{"compound": "zincblende zinc telluride", "system": "H_i, defect charge of -1", "method": "PBEsol (partly with r2SCAN force constants) + T-matrix", "remark": "not checked against measurements; the defect's scattering is probably a little low; a charged defect's resonance can depend on the cell's size; rough, as an atom is too loosely held to be harmonic", "lowest resonant phonon-scattering frequency (sharp or broad, from the scattering phase shifts) [THz]": 0.74}